Mg<sub>2</sub>Zn<sub>3</sub>S<sub>5</sub> [R3m], Sb<sub>Mg</sub> center (site 2 of 2), 1 out of 8 by r2SCAN → lattice parameter along the a axis 3.882 Å, c-axis length 48.59 Å, mean dopant-site bond length (CN = 4) 2.709 Å, relative change in volume per atom 1.673 %
Ti2HfSnS8 [C222] by optB88-vdW (remark: doubtful: it includes the strain energy of another functional's geometry) → formation energy per atom -1.13 eV/atom
niobium arsenide (110) [I4<sub>1</sub>md], 4.8 Å slab by HSE06 → workfunction 4.63 eV
Sr4Hf2ZrTiO12 [P4/m] by LAK (remark: doubtful: it includes the strain energy of another functional's geometry) → ΔE<sub>mix</sub> vs. P4/mbm Sr<sub>2</sub>HfZrO<sub>6</sub> and P4/mbm Sr<sub>2</sub>HfTiO<sub>6</sub> 4.772 meV atom⁻¹
CuZnS2 [P3m1], (11-20) surface, 3.8 Å film by r2SCAN (remark: doubtful: it includes the strain energy of another functional's geometry) → γ<sub>surf</sub> 0.43 J/m2
Hf<sub>2</sub>Ti<sub>3</sub>CN<sub>4</sub> [R3m], neutral N<sub>C</sub> center, relative to the pure elements, supercell of 40 atoms by PET-OMat-S (machine-learned potential) → E<sub>form</sub> -1.73 eV
Cd2SSe [P3m1], (11-20) surface, 6.3 Å film by PBEsol → mean NN distance 2.508 Å, film thickness measured between the outermost atomic centers 4.671 Å, minimum atomic pair distance r<sub>min</sub> 2.447 Å
hafnium silicon selenide (100) [P4/nmm], 5.4 Å slab by revTPSS (remark: doubtful: it includes the strain energy of another functional's geometry) → γ<sub>surf</sub> 1.86 J/m2
Al3NAs2 [I-4m2], (100) surface, 7.5 Å film by PBE → calculated minimum direct energy gap 0.466 eV
low quartz (silica), (0001) surface, 9.1 Å slab by r2SCAN (remark: doubtful: it includes the strain energy of another functional's geometry) → γ<sub>surf</sub> 2.50 J/m2 [experiment: SiO2 (quartz, P3121): mean surface energy 0.78 J/m² (powder)]
HfZrSi<sub>2</sub> (010) [Pmc2<sub>1</sub>], 10.5 Å slab by PBEsol → electronic DOS in a window of about ±0.2 eV centered on the Fermi energy 0.649 states/eV per atom
zinc-blende cadmium oxide (110), 5.5 Å slab by PBE → γ<sub>surf</sub> 0.71 J/m2 [experiment: CdO (Fm-3m): mean surface energy 0.5 J/m² (rough surface enthalpy from heat of dissolution of powder, heat of solution calorimetry)]